one-shot HSE06 on r²SCAN+rVV10 orbitals and geometries run on Pca2_1 HfO2 (010) slab in vacuum (6 cation layers), ε_biaxial = -3%, bare slab, polar axis ∥ [001] (remark: not checked against measurements; the k-mesh can miss a band edge) finished: average bulk-based EA of the two surfaces = 2.54 eV